DFT results

Si<sub>2</sub>H<sub>6</sub> adsorption on fluorinated monoclinic HfO<sub>2</sub>(001), bridging F coverage 7.6 nm⁻², molecular adsorption, coverage 0.95 nm⁻² by r²SCAN+rVV10 (remark: not checked against measurements; one of several forms of this termination; the surface is metastable, as it has a lower form) -> adsorption energy (negative if bound) -0.60 eV